Computed values

## fluorinated m-ZrO2(-111) with 18.0 F/nm², reaction Zr* + F* + H2(g) → ZrH* + HF(g) at a top Zr atom (originally bonded to 6 F; already out on the surface, 6.4 Å from its lattice site), in a rebuilt form of the surface, 1.33 nm² cell
rev-vdW-DF2//r2SCAN+rVV10 results
remark: not checked against measurements; includes a rearrangement of the surface; the surface has many rebuilt forms, and lower ones may exist; the surface is metastable, as it has a lower form
ΔE of ligand uptake: 2.30 eV